Compound  Symmetry  System  Method  Remark  Result
hydroxylated (101) face of α-cristobalite SiO2 with 4.9 OH nm⁻² present as single silanols  -  band of the O-H stretch of OH bonded to Si (2 modes per cell) at the reacting site before the step O-H* + GaMe3 → O-GaMe2* + CH4, 1.6 nm² cell  rev-vdW-DF2  such values missed their lab check in r2SCAN+rVV10  harmonic wavenumber (intensity-weighted mean) 3622 cm-1
diamond cubic Si  Fd-3m  N on Si's site next to Sn on Si's site, charge 0, C3v symmetry, local vibrational mode: the only one, 2-fold degenerate  PBEsol at r2SCAN's lattice  -  harmonic wavenumber (64-site cell, one k-point) 522 cm-1
hydroxylated monoclinic HfO2(-111), with 2.3 terminal OH and 2.3 bridging OH per nm²  -  band of the bend of OH bonded to two Hf (the 2nd highest in wavenumber of 4 such; one mode per cell) at the reacting site after the step O-H* + SiMe3(NMe2) → O-SiMe3* + HNMe2, 1.3 nm² cell  rev-vdW-DF2  such values missed their lab check in r2SCAN+rVV10; the product may have lower forms  harmonic wavenumber 862 cm-1
bare (0001)-oriented β-Si3N4 surface  -  band of the umbrella of CH3 bonded to C (mixed with the wag of CH2 bonded to C and N; 6 modes per cell) at the reacting site after the step Hf(NEtMe)4 → Hf(NEtMe)3* + NEtMe*, 1.5 nm² cell  PBEsol  such values missed their lab check in r2SCAN+rVV10; the product may have lower forms  harmonic wavenumber (intensity-weighted mean) 1315 cm-1
4H-silicon carbide  -  B–C complex (B_{Si}–C_{i}), 4H polytype, charge 0, Cs symmetry, local vibrational mode: the 2nd highest of 5  PBEsol at r2SCAN's lattice  -  harmonic wavenumber 1064 cm-1
(0001)-oriented α-Al2O3 with a hydroxylated surface (15.3 bridging OH sites/nm²)  -  band of the bend of OH bonded to Mo (mixed with the Mo-O stretch of O bonded to Al and Mo; one mode per cell) at the reacting site after the step O-MoF5* + H2O → O-MoF4(OH)* + HF (earlier: MoF6 binds at O-H and loses F as HF), 1.4 nm² cell  rev-vdW-DF2  such values missed their lab check in r2SCAN+rVV10; the product may have lower forms  harmonic wavenumber 783 cm-1